Calculated properties

compound	space group	method	remark	result
rhombohedral KAsF6	R-3	DFT (r2SCAN)	-	shear modulus (Hill average) 12.48 GPa; Young's modulus (Hill average) 31.65 GPa; elastic constant C11 44.37 GPa; elastic constant C12 14.53 GPa; elastic constant C13 9.57 GPa
Ga2O3	R-3	MS2	doubtful: it includes the strain energy of another functional's geometry	energy relative to the C2/m structure 18.84 meV/atom